Computed values

Calculations on CH<sub>3</sub>O adsorbed on a Ru(10-15) slab already carrying 2.4 Me-amd per nm² (1.69 nm² cell, Me-amd: N,N'-dimethylacetamidinate) with rev-vdW-DF2 yield a d<sub>min</sub>(O–Ru), adsorbate O to surface Ru of 2.08 Å, a r(C–H) within the adsorbate of 1.11 Å and a r(C–O) within the adsorbate of 1.42 Å.